First-principles data

crystal & space group & system & theory & remark & result \\
\hline
Ge$_{0.756}$Zn$_{0.244}$Te & R3m & substitutionally disordered alloy & r2SCAN+rVV10 & The semilocal gap was 0.06 eV narrower at other k-points than at the end members' valleys, so the gap is too wide by about that & formation enthalpy -0.09 eV atom⁻¹ \\
thallium(I) tellurite & P2$_1$/c & Cr incorporated on the Te sublattice & r2SCAN+rVV10 with HSE06 band edges & - & (-1/-2) charge transition level above the VBM 2.50 eV; (-1/-2) charge transition level below the CBM 0.60 eV \\
Co2MnGa0.25Sb0.75 & Fm-3m & random alloy & r2SCAN meta-GGA & - & formation enthalpy -0.19 eV atom⁻¹ \\
baddeleyite-type hafnium dioxide & - & In incorporated on the Hf sublattice adjacent to In incorporated on the Hf sublattice & PBE0 & - & (0/-2) charge transition level above the VBM 1.68 eV \\
BeZnSn$_2$As$_4$ & I$\bar{4}$ & H interstitial defect, under the most favorable growth conditions for the defect & r2SCAN with HSE06 band edges & - & formation energy in the +1 charge state with the Fermi level at the valence band maximum 1.21 eV; formation energy in the 0 charge state with the Fermi level at the valence band maximum 2.32 eV; formation energy in the -1 charge state with the Fermi level at the valence band maximum 2.75 eV \\
LaSi2P6 & Cmc21 & As on P's site, site 8b at 0.21 0.12 0.04, in the growth that favours it most & r2SCAN with HSE06 band edges & further charges may be stable & formation energy in the 0 charge state with the Fermi level at the valence band maximum -0.04 eV \\
Ga$_2$Al$_2$As$_2$O$_9$ & Pbam & Mg incorporated on the Al sublattice & r2SCAN with HSE06 band edges & further charges may be stable & unpaired electron count at charge 0 1; unpaired electron count at charge -1 0.00 \\
CsCl-type YbPd (110) & - & YbPd-terminated, with YbPd beneath & r2SCAN meta-GGA & - & isotropic part of the surface stress tensor (positive for tension) 1.0 N/m \\
T2-MgAl$_2$C$_2$ & - & H interstitial defect, under the most favorable growth conditions for the defect & r2SCAN with HSE06 band edges & - & defect formation energy at mid-gap 1.43 eV \\
Mg$_3$Se$_2$S & Cc & N incorporated on the S sublattice & r2SCAN+rVV10 with HSE06 band edges & further charges may be stable & zero-phonon line for electron capture in charge state 0 2.62 eV; d$_{FC}$ (electron capture, initial charge state 0) 0.59 eV; average phonon energy for electron capture in charge state 0 42 meV; Huang–Rhys factor (lower bound) for electron capture in the 0 charge state 14.0; classical barrier for electron capture by multiphonon emission at a center of charge 0 1.76 eV; emission maximum assuming radiative electron capture by a center of charge 0 2.04 eV \\
iron ditelluride (100) & Pa$\bar{3}$ & Te-terminated, with Fe beneath & r2SCAN meta-GGA & - & m$_{loc}$ of the uppermost Fe sites 3.18 μB \\
dirubidium tetrathiomolybdate (001) & Pnma & Rb-terminated, with 2 S beneath, from the bulk band edges & HSE06 hybrid DFT & - & IP 5.47 eV \\
ordered Mg$_{0.5}$Zn$_{0.5}$Se & Pmn2$_1$ & self-trapped hole polaron & r2SCAN+rVV10 & no self-trapped carrier was found & trapping energy E$_{trap}$ 0.00 eV \\
orthorhombic distrontium silicide & - & neutral Sr vacancy defect, Wyckoff 4c, x = 0.15, y = 0.25, z = 0.58, strontium-rich & r2SCAN meta-GGA & - & energy of formation 2.34 eV \\
sapphire (aluminium oxide) & - & C incorporated on the Al sublattice adjacent to La incorporated on the Al sublattice & HSE06 hybrid DFT & - & (-1/-2) charge transition level above the VBM 5.81 eV; (-1/-2) charge transition level below the CBM 2.30 eV \\
Rb2Se2 & P-62m & (11-20) surface, ending in Rb over 2 Rb and 6 Se and, on the other side, ending in 2 Rb over Rb and 6 Se & r2SCAN+rVV10 & - & avg. surface energy γ$_s$ 0.28 J/m2; occupied surface-state energy relative to the VBM 0.18 eV; azimuthally averaged mean surface stress (tensile > 0) 0.2 N/m \\